chalcopyrite magnesium silicon arsenide (space group I-42d, no. 122), substitutional Cu on the Si site (Cu<sub>Si</sub>), on 1 of 10 sublattice sites by r2SCAN → energy of substitution 2.53 eV
La<sub>2</sub>In(010) surface (space group Pnma, no. 62), thickness t = 8.3 Å by HSE06 → work function φ 3.22 eV
LaCoN<sub>3</sub>(010) surface (space group C2/m, no. 12), thickness t = 8.0 Å by HISS → calculated energy band gap 1.48 eV
pyrite-type iron difluoride, neutral F-site vacancy (V<sub>F</sub>), fluorine-rich, 24 atoms/cell by r2SCAN (remark: doubtful: it includes the strain energy of another functional's geometry) → formation energy E<sub>f</sub> 4.92 eV
Co<sub>3</sub>Ni<sub>3</sub>Si<sub>4</sub> (space group Pmm2, no. 25), substitutional Au on the Ni site (Au<sub>Ni</sub>) (next to 2 Co, 3 Ni and 6 Si), on 1 of 12 sublattice sites by rMS-RPBEl → DOS within ~0.4 eV of E<sub>F</sub> 0.566 states/eV per atom, spin polarisation near the Fermi level -15.30 %, total spin magnetic moment of the cell 9.267 μB, largest on-site spin moment 1.206 μB
Ti<sub>4</sub>CuAl (space group P4/mmm, no. 123) by r2SCAN → lattice parameter along the a axis 2.924 Å, c-axis lattice parameter 11.19 Å
Pt<sub>3</sub>Ir<sub>2</sub>Al (space group Cmmm, no. 65) by r2SCAN+rVV10 → DOS within ~0.4 eV of E<sub>F</sub> 0.967 states/eV per atom
Li<sub>2</sub>ClBr (space group I-42d, no. 122) by r2SCAN → lattice parameter along the a axis 5.635 Å, c-axis lattice parameter 11.29 Å